Computed values

formula & system & functional & remark & Fermi level above the amorphous InGaZnO$_4$ VBM at which charge states 0 and -1 have equal formation energy [eV] \\
\hline
interstitial O near the a-Al$_2$O$_3$/a-InGaZnO$_4$ interface & depth 1.5 Å in a-InGaZnO$_4$ from interface 2, q = 0: 1 Al and 1 O neighbours, q = -2: 1 Al and 2 In neighbours & HISS & one site in one model; a metastable level in HSE06; not converged with the cell's size; the same calculation in HSE06 missed its lab check & 2.19 \\